Calculated properties

Task: estimate the SevenNet-0 (machine-learned potential) result for NbNi2 in Cmcm (remark: without LO-TO splitting).
Answer: ω_max(Γ) 237 cm^-1